HSE06 hybrid DFT run on Rb2SiS3 (C2/m) finished: theoretical minimum direct band gap = 3.99 eV
HSE06 hybrid DFT run on BaGaF5 (P212121) finished: theoretical minimum direct band gap = 8.54 eV